compound & case & functional & remark & lower limit of the base-10 logarithm of the rate of uptake on oxidised Mo relative to that on HfO2 at 250 °C & lower limit of the base-10 logarithm of the rate of uptake on oxidised Mo relative to that on HfO2 at 400 °C & lower limit of the base-10 logarithm of the rate of uptake on oxidised Mo relative to that on HfO2 at 550 °C & upper estimate of the log10 relative uptake rate, surface-oxidized Mo versus HfO2, at 250 °C & upper estimate of the log10 relative uptake rate, surface-oxidized Mo versus HfO2, at 400 °C & upper estimate of the log10 relative uptake rate, surface-oxidized Mo versus HfO2, at 550 °C \\
\hline
amorphous MoO3 with 4.1 OH per nm² (a model of molybdenum's native oxide) versus amorphous HfO2 with 6.7 OH per nm² & initial uptake of MoO2Cl2 after the inhibitor butylphosphonic acid (100 Pa; a layer with a one-molecule gap in each cell wherever it stays), precursor at 10 Pa & transition-state theory on r2SCAN+rVV10 (no better than guessing on published processes) & this method missed its lab check on sticking probabilities; first steps on ideal surfaces, not a film's selectivity; one patch of a glass that a learned potential made; the limits are for a further step that takes 1 s or no time; this approach missed its lab check on selectivity; uptake on HfO2 is rough; uptake on oxidised Mo is rough & -3.2 & -3.4 & -3.1 & -0.5 & -0.3 & -0.3 \\